Computed values

monoclinic Ti$_4$CN in C2/m, (100) surface, 13.4 Å thick film by DFT-PBE → work function 3.79 eV
ZrSiSe in P4/nmm, (100) surface, 9.0 Å film by hybrid DFT (HSE06) → work function 4.59 eV
beta-Sn-type indium antimonide, (100) surface, 14.5 Å thick film by DFT (LDA) → work function 4.39 eV [measured: InSb (zincblende, F-43m): work function = 4.8 eV (300 K)]
trigonal HfZrCN in P3m1, (11$\bar{2}$0) surface, 4.8 Å thick film by DFT-PBE → work function 3.38 eV
monoclinic W$_2$MoGeSi$_5$ in Cm, (010) surface, 9.2 Å thick film by WC → work function 4.42 eV
monoclinic iron nickel bromide (FeNi$_2$Br$_6$) in C2/m, 2D sheet, layer count 2 by DFT-PBEsol → work function 5.26 eV
PtNiGe2 in Pmn21, (100) surface, 7.3 Å film by optB88-vdW → work function 4.88 eV
ScInN2, (100) film, about 10 Å thick ({110} on the underlying cubic axes), with Ga for the outermost Sc by DFT-PBE (remark: doubtful) → work function 4.45 eV
orthorhombic MoSi$_2$C$_3$ in Imm2, (010) surface, 19.3 Å thick film by DFT-PBE → work function 5.20 eV
orthorhombic FePdNi intermetallic in Imm2, (010) surface, 3.5 Å thick film by DFT-PBEsol → work function 4.69 eV
RbAu4In2 in I4/mcm, (101) surface, 9.1 Å film by r2SCAN+SOC → work function 3.36 eV
monoclinic Ag$_2$Ni$_3$Sn$_2$ intermetallic in Cm, (010) surface, 6.0 Å thick film by r2SCAN+rVV10 → work function 4.51 eV
CoFe intermetallic, slab cut parallel to the (001) plane, ~8 Å slab cut parallel to {110} of the cubic parent structure, with Ru occupying the outermost Fe sites by AM05 → work function 5.25 eV
trigonal CoAl$_2$ intermetallic in P$\bar{3}$m1, (11$\bar{2}$0) surface, 6.9 Å thick film by BLYP → work function 3.53 eV
tetragonal calcium iron phosphide (CaFe$_2$P$_2$) in I4/mmm, (101) surface, 10.7 Å thick film by vdW-DF (remark: doubtful) → work function 4.59 eV
alpha-ThSi2-type lanthanum disilicide, (100) surface, 6.5 Å thick film by DFT-PBE → work function 3.54 eV